Computed values

Compound, Space group, Case, Method, Remark, Result
monoclinic F7 Pa1 Sr1, #11, "element: F, temperature: 800, vacancies: 0", "PET-MAD corrected by r2SCAN, by classical dynamics", -, "log10 of F's tracer diffusion coefficient (or its upper limit) at 800 K in the perfect crystal, in dynamics under a potential corrected by DFT -5.35 cm²/s; log ionic conductivity of F (or its upper limit) at 800 K in the perfect crystal -0.50 log₁₀ of S/cm; activation energy of F's diffusion in the perfect crystal, in dynamics under a potential corrected by DFT 0.13 eV"
cubic caesium lead fluoride, #221, -, "PET-MAD corrected by r2SCAN, by classical dynamics", an upper limit, "log10 of F's tracer diffusion coefficient (or its upper limit) at 800 K in the perfect crystal, in dynamics under a potential corrected by DFT -7.06 cm²/s; log ionic conductivity of F (or its upper limit) at 800 K in the perfect crystal -2.18 log₁₀ of S/cm"
tetragonal Bi1 F4 K1, #123, "element: F, temperature: 800, vacancies: 0", "PET-MAD corrected by r2SCAN, by classical dynamics", -, "log10 of F's tracer diffusion coefficient (or its upper limit) at 800 K in the perfect crystal, in dynamics under a potential corrected by DFT -5.13 cm²/s; log ionic conductivity of F (or its upper limit) at 800 K in the perfect crystal 0.08 log₁₀ of S/cm; activation energy of F's diffusion in the perfect crystal, in dynamics under a potential corrected by DFT 0.31 eV"
orthorhombic Bi1 F6 K1 Pb1, #44, "element: F, temperature: 800, vacancies: 0", "PET-MAD corrected by r2SCAN, by classical dynamics", -, "log10 of F's tracer diffusion coefficient (or its upper limit) at 800 K in the perfect crystal, in dynamics under a potential corrected by DFT -4.92 cm²/s; log ionic conductivity of F (or its upper limit) at 800 K in the perfect crystal 0.11 log₁₀ of S/cm; activation energy of F's diffusion in the perfect crystal, in dynamics under a potential corrected by DFT 0.27 eV"
K2NiF6, Fm-3m, -, "PET-MAD corrected by r2SCAN+U, by classical dynamics", an upper limit, "log10 of F's tracer diffusion coefficient (or its upper limit) at 800 K in the perfect crystal, in dynamics under a potential corrected by DFT -8.50 cm²/s; log ionic conductivity of F (or its upper limit) at 800 K in the perfect crystal -3.54 log₁₀ of S/cm"
monoclinic zirconium(IV) fluoride (ZrF4), #14, -, "PET-MAD corrected by r2SCAN, by classical dynamics", an upper limit, "log10 of F's tracer diffusion coefficient (or its upper limit) at 800 K in the perfect crystal, in dynamics under a potential corrected by DFT -8.62 cm²/s; log ionic conductivity of F (or its upper limit) at 800 K in the perfect crystal -3.45 log₁₀ of S/cm"
tetragonal Cd1 F6 Na1 Tl1, #107, "element: F, temperature: 800, vacancies: 0", "PET-MAD corrected by r2SCAN, by classical dynamics", -, "log10 of F's tracer diffusion coefficient (or its upper limit) at 800 K in the perfect crystal, in dynamics under a potential corrected by DFT -5.26 cm²/s; log ionic conductivity of F (or its upper limit) at 800 K in the perfect crystal 0.30 log₁₀ of S/cm; activation energy of F's diffusion in the perfect crystal, in dynamics under a potential corrected by DFT 0.32 eV"
orthorhombic F6 Pb1 Sn1 Sr1, #39, -, "PET-MAD corrected by r2SCAN+rVV10, by classical dynamics", -, "log10 of F's tracer diffusion coefficient (or its upper limit) at 800 K in the perfect crystal, in dynamics under a potential corrected by DFT -5.30 cm²/s; log ionic conductivity of F (or its upper limit) at 800 K in the perfect crystal 0.09 log₁₀ of S/cm"
tetragonal Ba2 F10 Pb2 Zn1, #139, "element: F, temperature: 800, vacancies: 0", "PET-MAD corrected by r2SCAN, by classical dynamics", -, "log10 of F's tracer diffusion coefficient (or its upper limit) at 800 K in the perfect crystal, in dynamics under a potential corrected by DFT -6.45 cm²/s; log ionic conductivity of F (or its upper limit) at 800 K in the perfect crystal -1.27 log₁₀ of S/cm; activation energy of F's diffusion in the perfect crystal, in dynamics under a potential corrected by DFT 0.78 eV"